Computed values

| crystal | space group | case | method | remark | result |
|---|---|---|---|---|---|
| Hf2Sn2S7Se | Pm | neutral S vacancy (site 7 of 7), 24-atom cell | r²SCANh | - | theoretical ε(lowest unoccupied) − ε(highest occupied) 0.000 eV |
| ordered Sn₀.₅Ge₆.₅C | Cm, monoclinic | neutral Ge-site vacancy (VGe) (site 13 of 13), 48-atom supercell | DFT-r2SCAN | doubtful: a label or description may not fit the structure that was computed | mean radial shift ⟨Δr⟩ of the defect's first neighbours (negative if inward) -0.593 Å |
| ZrNi2Ge3 | I4/mmm | (101) surface, 7.7 Å film | DFT-PBEsol | - | mean density of states in a window of roughly ±0.2 eV centred on E_F 0.668 states/eV per atom |
| Cs4CuAgNb2S8 | F222 | - | DFT-HSE06 | - | formation energy -1.19 eV per atom |
| SnMn₂F₆ (11-20) | P-31m, trigonal | 8.3 Å slab | r²SCAN+rVV10 | - | conduction band minimum below the vacuum level 2.41 eV |
| La₈As₃Se₅ | R-3m, rhombohedral | Br dopant on a Se site (BrSe) (site 1 of 3), on 1 of 10 sublattice sites | vdW-DF3-opt1 | doubtful: it includes the strain energy of another functional's geometry | energy of substitution 0.83 eV |
| ordered Sn₀.₅Ge₀.₅ | P6₃/mmc, hexagonal | - | HSEsol | - | theoretical bandgap energy 0.00 eV |
| V₂CaO₅ | P2₁/m, monoclinic | - | GW (G₀W₀@r²SCAN) | doubtful | theoretical largest eigenvalue gap in the neighborhood of the Fermi level 2.666 eV |
| ordered Hf₀.₅Zr₀.₅Zn₂ | F-43m, cubic | - | DFT (LDA) | - | mean density of states in a window of roughly ±0.4 eV centred on E_F 0.958 states/eV per atom |
| Ni3InAl2 | P4/mmm | (110) surface, 8.3 Å film | MACE-MPA-0 (machine-learned potential) | - | specific surface energy 1.18 J m⁻² |
| HgO | P3221 | Co substituting for Hg, 16.7% Co | r²SCAN+rVV10 | - | total spin moment per cell 3 μ_B; maximum spin magnetic moment on a single atom 2.550 μ_B |
| Pd₆PtCr | P4/mmm, tetragonal | Ga dopant on a Pt site (GaPt), on 1 of 4 sublattice sites | DFT-PBEsol | doubtful | total spin moment per cell 9.018 μ_B |